DFT results

Within DFT-HSE06, Mg4VO5 (space group R-3m) is found to have an average volume per atom of 9 Å³/atom.